First-principles data

[GGA-PBEsol] CsLiZnF6 in P312, No. 149 (remark: without LO-TO splitting): highest phonon wavenumber at q = 0 (without LO–TO splitting) = 458 cm⁻¹
[HSE] CsLiZnTe2 in I-4m2, No. 119: calculated minimum direct band gap = 2.404 eV
[HISS] Rh2ZnAl in Fm-3m, No. 225, -1% axial strain in the [001] direction (remark: without LO-TO splitting): highest phonon wavenumber at q = 0 (without LO–TO splitting) = 311 cm⁻¹
[GGA-PBEsol] Cd4SrO5 in I4/m, No. 87: elastic stiffness constant C13 = 86.18 GPa, elastic stiffness constant C33 = 192.6 GPa, elastic stiffness constant C44 = 47.97 GPa, Poisson's ratio (Voigt–Reuss–Hill average) = 0.321, speed of sound (longitudinal, polycrystalline) = 5.130 km s⁻¹, polycrystalline shear wave velocity = 2.635 km s⁻¹